CeGeTi(100) surface (I4/mmm), 4.0 Å film by r2SCAN → density of states within about 0.2 eV of the Fermi energy 0.869 states/eV per atom, spin polarization near the Fermi level 58.84 %, largest on-site spin moment 1.168 μB
NiAgSe3 (C2/m) by PBEsol+DMFT → calculated band gap 0.00 eV
Pd₃Pt(112̄0) surface (P6̄m2), 8.2 Å film by HSE06 → calculated band gap 0.00 eV
Au₂Ga₂Y (P4/nmm) by PET-MAD-S 1.6 (machine-learned potential) → C44 37.01 GPa, ν_H 0.370, speed of sound (longitudinal, polycrystalline) 3.714 km s⁻¹, transverse elastic wave velocity in the polycrystal 1.688 km s⁻¹, elastic Debye temperature θ_D 210.5 K
Cu₂S₄SnZn (I4̄2m), substitutional Ta on the Zn site (Ta_Zn), 1 in 4 by r2SCAN → ΔE_sub 1.28 eV
Hf₂S₃(010) surface (C2/m), 10.6 Å film by MACE-MPA-0 (machine-learned potential) → E_surf 0.53 J/m²
In₄S₃Se₃(100) surface (C2), 4.9 Å film by HSE06 → calculated band gap 1.49 eV
ε-Fe2N-type CW₂(112̄0) surface, 5.2 Å film by HSE06 → vacuum work function 3.87 eV; vs observed: CW2 (phase not stated): work function 4.58 eV (thermionic emission)
delafossite ScCuO2 (R-3m), Rh substituting for Cu, 1 in 13 by LDA (remark: doubtful) → total spin magnetic moment of the cell 0.237 μB, largest on-site spin moment 0.183 μB
Al₄EuIrSi₂ (P4/mmm), substitutional Mn on the Ir site (Mn_Ir), 1 in 4 by r2SCAN → ΔE_sub 3.24 eV
RhV (Cmmm) by rev-vdW-DF2 → calculated band gap 0.00 eV
Mo₂Se₆Sn (Cm), neutral Sn on the Mo site (Sn_Mo) (site 2 of 2), 27-atom cell by rVV10 → density of states within about 0.4 eV of the Fermi energy 0.437 states/eV per atom
Sc2S2Se (Immm), (100) surface, 11.1 Å film by r²SCAN+SOC (remark: doubtful: it includes the strain energy of another functional's geometry) → E_surf 1.02 J/m²
Pb₂S₂SnTe (P3m1), neutral S interstitial (Sᵢ), 36-atom cell, from the pure elements by r2SCAN (remark: doubtful: the cell's symmetry or starting geometry may have kept it from a lower structure) → E_f 0.39 eV
AgPd₂Zn₆(101̄0) surface (P6̄2m), 12.8 Å film by vdW-DF-C09 → density of states within about 0.2 eV of the Fermi energy 0.319 states/eV per atom
Ag₂AlCu(110) surface (P4mm), 4.3 Å film by PBEsol → vacuum work function 4.51 eV
AlGaLu₂Se₂Te₆Zn₂ (P1) by PBEsol → formation enthalpy -0.61 eV/atom
AlRbS₂(110) surface (Ama2), 10.5 Å film by HSE12+SOC → calculated band gap 3.92 eV
ZrBrCl (R3m), sheet, 1 layer by rVV10 (remark: doubtful) → VBM depth below vacuum 4.25 eV
Rb2OsF6 (Fm-3m) by r²SCAN+D3(BJ)-ATM → spin polarization near the Fermi level -100 %, largest on-site spin moment 1.180 μB
Rh4NiZn (C2/m), (010) surface, 11.8 Å film by r2SCAN → vacuum work function 4.25 eV
Ge5Si9C2 (Pm), Al substituting for Si (site 4 of 9), 1 in 18 by SCAN (remark: doubtful: it includes the strain energy of another functional's geometry) → ΔE_sub 0.80 eV
A15 V3Pt (Pm-3n) by AM05 → density of states within about 0.4 eV of the Fermi energy 1.243 states/eV per atom
AuIn₃Ni₂Y₃(101̄0) surface (P6̄2m), 6.5 Å film by PBEsol+DMFT → maximum dynamically screened moment of a d shell in the paramagnetic state 0.037 μB, max. d-shell μ_inst 0.985 μB, quasiparticle mass renormalization 1.037
C₅Mo₂Si₂Ta (P3m1), neutral Li interstitial (Liᵢ), 40-atom cell by vdW-DF-cx → density of states within about 0.4 eV of the Fermi energy 0.463 states/eV per atom
Cd₅PbSe₆ (R3) by HSE06 → calculated largest gap near E_F 1.256 eV, calculated energy gap between occupied and unoccupied states 1.256 eV
GaBP2 (P-4m2), Bi substituting for P, 1 in 16 by SCAN → calculated largest gap near E_F 0.324 eV, calculated energy gap between occupied and unoccupied states 0.324 eV
NaRhS₂(101̄0) surface (P3̄m1), 9.3 Å film by HSE12s → calculated band gap 1.32 eV
BiISr₂, (11-20) film, about 10 Å thick (on the ordered crystal's own axes) by PBEsol → electron affinity 2.88 eV
Au₆In₂Sn (C2/m) by HSE06 → density of states within about 0.2 eV of the Fermi energy 0.254 states/eV per atom
Nb2W3Mo4 (P-3m1), (11-20) surface, 6.7 Å film by PET-OMat-S (machine-learned potential) → E_surf 2.89 J/m²
CoMnNi₂Pt₂(001) surface (P2/m), 6.3 Å film by HISS → magnetization M 1.48 μB/atom